DFT results

In4Al4AsP5Sb2 (No. 1) was studied in SevenNet-l3i5+D3(BJ) (machine-learned potential), where its speed of sound (longitudinal, polycrystalline) equals 4.834 km/s, its shear sound speed (polycrystalline) equals 2.570 km/s and its elastic Debye temperature θD equals 292.1 K.
Li3TeF (No. 221) was studied in GGA-PBEsol, where its speed of sound (longitudinal, polycrystalline) equals 4.722 km/s, its shear sound speed (polycrystalline) equals 2.899 km/s and its elastic Debye temperature θD equals 391.0 K.
MgS (F-43m) was studied in WC, where its speed of sound (longitudinal, polycrystalline) equals 6.280 km/s, its shear sound speed (polycrystalline) equals 2.936 km/s and its elastic Debye temperature θD equals 348.4 K.
Sr2YScAu4Zn4 (C2/m) was studied in r²SCAN, where its speed of sound (longitudinal, polycrystalline) equals 3.318 km/s, its shear sound speed (polycrystalline) equals 1.527 km/s and its elastic Debye temperature θD equals 182.2 K.